Calculated properties

When a Zn atom (bonded to 4 O; 2.84 Å from the defect) at an O vacancy (charge 0; the missing O was bonded to 1 In, 1 Ga and 2 Zn; nearest metals In at 1.7 Å, Ga at 1.7 Å, Zn at 2.4 Å, Zn at 2.8 Å and In at 3.6 Å) in glassy InGaZnO₄ is calculated with DFT-r2SCAN (remark: not checked against measurements; a learned potential made the glass; with the core hole its sign may differ), the initial-state Zn 1s core-level shift (CLS) from the mean Zn binding energy in the defect-free film is -0.23 eV and the initial-state ΔBE(Zn 1s) vs. the same atom without the defect is -0.48 eV.